Simulation summary

When TaCuO3 in C2/m is calculated with r²SCAN, the ΔEf is -2.28 eV atom⁻¹. We ran r2SCAN+rVV10 on ZnCd2CaSe4 in I-4 and found that its ΔEf is -1.03 eV atom⁻¹. When Os3MnHo2 in R-3m is calculated with r²SCAN, the ΔEf is -0.36 eV atom⁻¹. When Ag3TbTe3 in R-3 is calculated with r2SCAN+rVV10, the ΔEf is -0.65 eV atom⁻¹. When BiSc3S6 in Fdd2 is calculated with r2SCAN+rVV10, the ΔEf is -1.74 eV atom⁻¹. We ran r²SCAN on Na3LiGa4Si8O24 in P2 and found that its ΔEf is -2.69 eV atom⁻¹. We ran r2SCAN+rVV10 on Sc3Sb2Se in Immm and found that its ΔEf is -1.36 eV atom⁻¹. When BeLi2SiS4 in I-4 is calculated with r²SCAN, the ΔEf is -1.22 eV atom⁻¹. We ran r²SCAN on hexagonal YGaO3 in P63cm and found that its ΔEf is -2.99 eV atom⁻¹. We ran r²SCAN on Ni2LaGe2 in C2/c and found that its ΔEf is -0.68 eV atom⁻¹. We ran r²SCAN on Ba3P2O8 in R-3m and found that its ΔEf is -3.15 eV atom⁻¹. Measurements on it find a formation enthalpy of -998 kcal/mol (298 K). When thortveitite-type Sc2Ge2O7 is calculated with r²SCAN, the ΔEf is -2.76 eV atom⁻¹. We ran r²SCAN on Sc6As5Te in P6_3/mmc and found that its ΔEf is -1.58 eV atom⁻¹. We ran r2SCANh on Ti2BaO5 in Pnma and found that its ΔEf is -3.43 eV atom⁻¹. We ran r²SCAN on Mg4TeSe3 in P-43m and found that its ΔEf is -1.35 eV atom⁻¹. We ran r²SCAN on tetragonal Nb2Bi2SrO9 and found that its ΔEf is -2.47 eV atom⁻¹. We ran r2SCAN+D4 on Ge3AsP2 in C2/m and found that its ΔEf is -0.03 eV atom⁻¹. When GaNa2KO3 in Pnma is calculated with r2SCANh, the ΔEf is -1.82 eV atom⁻¹. When SnZnCu2Te3S in Cm is calculated with r2SCAN+rVV10, the ΔEf is -0.31 eV atom⁻¹. When Na3LuP2O8 in Pnnm is calculated with r2SCAN0, the ΔEf is -2.80 eV atom⁻¹. We ran r²SCAN on NbZrTe4 in C2/m and found that its ΔEf is -0.76 eV atom⁻¹. We ran r²SCAN on AlMn6LuGe5 in P-6m2 and found that its ΔEf is -0.27 eV atom⁻¹. When BaCa2As2O8 in R-3m is calculated with HSE, the ΔEf is -2.30 eV atom⁻¹. We ran r²SCAN on Rh3Zr2Li in P-3m1 and found that its ΔEf is -0.77 eV atom⁻¹. When beta-GaNaO2 is calculated with r²SCAN, the ΔEf is -2.06 eV atom⁻¹. We ran r²SCAN on rutile MnF2 and found that its ΔEf is -2.89 eV atom⁻¹. When it is measured, the formation enthalpy is -189 kcal/mol (single crystal, 298 K). We ran r²SCAN on AgNi4Nb in F-43m and found that its ΔEf is -0.12 eV atom⁻¹. When Cd2Ag3K in Cmcm is calculated with r²SCAN, the ΔEf is -0.05 eV atom⁻¹. When Zn4TeSe2S in I-42m is calculated with HSE, the ΔEf is -0.81 eV atom⁻¹. When RhBiS in P2_13 is calculated with r²SCAN, the ΔEf is -0.50 eV atom⁻¹. When La2Ni3Ge in R-3m is calculated with r²SCAN, the ΔEf is -0.38 eV atom⁻¹. We ran r²SCAN on BiCe2N in P4/nmm and found that its ΔEf is -1.45 eV atom⁻¹.